{"formula": "O₄Rb₄Ru", "sg": "C2/m", "xc": "r2SCAN meta-GGA", "remark": "doubtful", "hole eff. mass (directional harmonic avg.) [m₀]": 5.826}
{"formula": "C₂Mo₂V", "sg": "R-3m", "xc": "r2SCAN meta-GGA", "crystallographic density Dx [g/cm3]": 8.038, "mean nearest-neighbour distance [Å]": 2.095, "a-axis lattice constant [Å]": 2.971, "unit cell dimension c [Å]": 21.64, "average distance from the Mo site to its 3 nearest neighbors [Å]": 2.095}